Q: What does AM05 give for BaHN (space group I4mm)?
A: The harmonic average of the effective mass of holes over crystal directions is 0.716 m₀.